DFT results

At the AM05 level, Sr2LuWO6 (space group C2/m) (+4.5% shear strain between [100] and [010]) shows a density of states N(E) averaged over approximately E_F ± 0.2 eV of 0.335 states/eV per atom.

According to optB86b-vdW, Co4HfNbSi4 (space group Cmmm) (+2.4% uniaxial strain along [100], other dimensions held) has a density of states N(E) averaged over approximately E_F ± 0.2 eV of 0.537 states/eV per atom.

At the SG4 level, tetragonal calcium rhodium gold nitride Ca₂RhAuN (space group P4/mmm) shows a density of states N(E) averaged over approximately E_F ± 0.2 eV of 0.383 states/eV per atom.

According to LDA, V3Mo3Si2 (space group R32) has a density of states N(E) averaged over approximately E_F ± 0.2 eV of 0.406 states/eV per atom.

According to HSE06, Pb2CaAsBr2Cl (space group P4/mmm) has a density of states N(E) averaged over approximately E_F ± 0.2 eV of 0.056 states/eV per atom, a modulus of rigidity (Hill average) of 17.66 GPa, a Hill Young's modulus E_H of 45.61 GPa, an elastic stiffness constant C11 of 82.54 GPa, an elastic stiffness constant C12 of 16.52 GPa and an elastic stiffness constant C13 of 12.30 GPa.

At the HSE06 level, tetragonal intermetallic MoPd₄ (space group I4/m) (ε_biax = +3% in the (001) plane, all other strains zero) shows a density of states N(E) averaged over approximately E_F ± 0.2 eV of 0.643 states/eV per atom, an energy relative to the unstrained structure of 33.56 meV per atom and an average in-plane stress (tensile positive) of 11.16 GPa.

At the WC level, cubic intermetallic MoNi₂ (space group Fd-3m) shows a density of states N(E) averaged over approximately E_F ± 0.2 eV of 1.323 states/eV per atom.

At the PBEsol level, MgIn2P2 (space group R-3m) shows a density of states N(E) averaged over approximately E_F ± 0.2 eV of 0.077 states/eV per atom, a modulus of rigidity (Hill average) of 32.05 GPa, a Hill Young's modulus E_H of 81.97 GPa, an elastic stiffness constant C11 of 109.8 GPa, an elastic stiffness constant C12 of 36.81 GPa and an elastic stiffness constant C13 of 34.49 GPa.

According to r²SCAN+SOC, tetragonal intermetallic Cu₈PdPt (space group P4/m) (remark: doubtful) has a density of states N(E) averaged over approximately E_F ± 0.2 eV of 0.372 states/eV per atom.

According to SOGGA, rhombohedral intermetallic Ta₂Nb₃Mn (space group R-3m) has a density of states N(E) averaged over approximately E_F ± 0.2 eV of 0.542 states/eV per atom.

According to optB86b-vdW, rhombohedral GaIn₄N₃As₂ (space group R3m) has a density of states N(E) averaged over approximately E_F ± 0.2 eV of 0.182 states/eV per atom.

According to LDA, rhombohedral indium gold antimonide In₂Au₃Sb₅ (space group R3m) has a density of states N(E) averaged over approximately E_F ± 0.2 eV of 0.556 states/eV per atom.

According to LDA (VWN), orthorhombic intermetallic WRuRhPt (space group Pmmm) has a density of states N(E) averaged over approximately E_F ± 0.2 eV of 0.827 states/eV per atom and an average v_F of 3.769 10⁵ m/s.

According to PBEsol, rhombohedral ordered Si₀.₅Ge₀.₅ (space group R3) (P = 5 GPa) has a density of states N(E) averaged over approximately E_F ± 0.2 eV of 0.188 states/eV per atom.

At the WC level, orthorhombic gold antimonide AuSb (space group Cmcm) (remark: doubtful: it relaxed to a cell whose proportions differ from the given one's by over 8%) shows a density of states N(E) averaged over approximately E_F ± 0.2 eV of 0.426 states/eV per atom and an average v_F of 8.525 10⁵ m/s.

According to revTPSS, CoPtB2 (space group Amm2) (on the lattice of CoNiB2) has a density of states N(E) averaged over approximately E_F ± 0.2 eV of 0.341 states/eV per atom and an average v_F of 5.039 10⁵ m/s.

At the LDA level, WPt4Al3 (space group P4/mmm) shows a density of states N(E) averaged over approximately E_F ± 0.2 eV of 0.551 states/eV per atom.

At the r²SCAN+SOC level, orthorhombic intermetallic V₅In (space group Cmmm) (using the V₅Al cell parameters) shows a density of states N(E) averaged over approximately E_F ± 0.2 eV of 0.744 states/eV per atom.

At the PBEsol level, Ti3C2N (space group I4/mmm) shows a density of states N(E) averaged over approximately E_F ± 0.2 eV of 0.263 states/eV per atom, a modulus of rigidity (Hill average) of 207.6 GPa, a Hill Young's modulus E_H of 499.6 GPa, an elastic stiffness constant C11 of 544.8 GPa, an elastic stiffness constant C12 of 166.4 GPa and an elastic stiffness constant C13 of 128.0 GPa.

According to PBEsol, Zr2TaN3 (space group Immm) has a density of states N(E) averaged over approximately E_F ± 0.2 eV of 0.346 states/eV per atom, a modulus of rigidity (Hill average) of 158.8 GPa, a Hill Young's modulus E_H of 404.4 GPa, a ħω_p (directional average) of 8.923 eV, a direction-averaged resistivity scaling figure of merit (ρ_0λ) of 6.007 10⁻¹⁶ Ω m² and a Poisson's ratio (Voigt–Reuss–Hill average) of 0.273.

At the rev-vdW-DF2 level, tetragonal barium palladium tin silicide BaPdSnSi₂ (space group I4mm) shows a density of states N(E) averaged over approximately E_F ± 0.2 eV of 0.374 states/eV per atom.

According to LDA, tetragonal intermetallic Au₂InSn (space group I-4m2) has a density of states N(E) averaged over approximately E_F ± 0.2 eV of 0.347 states/eV per atom and an average v_F of 10.10 10⁵ m/s.

According to PBEsol, orthorhombic intermetallic Ti₃Rh (space group Cmcm) has a density of states N(E) averaged over approximately E_F ± 0.2 eV of 1.025 states/eV per atom, a modulus of rigidity (Hill average) of 63.25 GPa, a Hill Young's modulus E_H of 167.3 GPa, a Poisson's ratio (Voigt–Reuss–Hill average) of 0.323, a polycrystalline longitudinal elastic wave velocity v_l of 5.989 km s⁻¹ and a transverse sound velocity v_t of the polycrystalline aggregate of 3.063 km s⁻¹.

At the PBEsol level, trigonal SnHg₃S₂Te₂ (space group P3m1) (P = 6 GPa) shows a density of states N(E) averaged over approximately E_F ± 0.2 eV of 0.209 states/eV per atom.

According to r2SCAN, delta′-dititanium nitride (-3% (100) biaxial strain) has a density of states N(E) averaged over approximately E_F ± 0.2 eV of 0.459 states/eV per atom, an energy relative to the unstrained structure of 28.44 meV per atom and an average in-plane stress (tensile positive) of -12.36 GPa.

According to HSE06, orthorhombic silicon (space group Cmcm) has a density of states N(E) averaged over approximately E_F ± 0.2 eV of 0.329 states/eV per atom and an average v_F of 16.73 10⁵ m/s.

According to r²SCAN-L, Mg2TeH2 (space group I4/mmm) has a density of states N(E) averaged over approximately E_F ± 0.2 eV of 0.123 states/eV per atom.

According to MS0, ZrNbSn (space group I4/mmm) has a density of states N(E) averaged over approximately E_F ± 0.2 eV of 0.532 states/eV per atom.

At the r2SCAN level, tetragonal molybdenum tantalum vanadium germanide MoTaV₂Ge₂ (space group P4mm) shows a density of states N(E) averaged over approximately E_F ± 0.2 eV of 0.690 states/eV per atom, a ħω_p (directional average) of 3.867 eV, an in-plane Drude plasma frequency of 4.188 eV, a ħω_p,c of 3.127 eV, a direction-averaged resistivity scaling figure of merit (ρ_0λ) of 11.02 10⁻¹⁶ Ω m² and a basal-plane resistivity scaling figure of merit (ρ_0λ) of 9.759 10⁻¹⁶ Ω m².

At the PBEsol level, rhombohedral palladium tin selenide Pd₃SnSe₅ (space group R3) shows a density of states N(E) averaged over approximately E_F ± 0.2 eV of 0.386 states/eV per atom, a modulus of rigidity (Hill average) of 24.79 GPa, a Hill Young's modulus E_H of 66.97 GPa, an elastic stiffness constant C11 of 109.3 GPa, an elastic stiffness constant C12 of 59.82 GPa and an elastic stiffness constant C13 of 60.17 GPa.

According to WC, tetragonal CuSbAs₂ (space group I-42d) has a density of states N(E) averaged over approximately E_F ± 0.2 eV of 0.153 states/eV per atom.

According to HSE06, PdNi2Ge4 (space group R-3m) (+4.5% biaxial strain in the (0001) plane) has a density of states N(E) averaged over approximately E_F ± 0.2 eV of 0.274 states/eV per atom, an energy relative to the unstrained structure of 47.35 meV per atom and an average in-plane stress (tensile positive) of 10.12 GPa.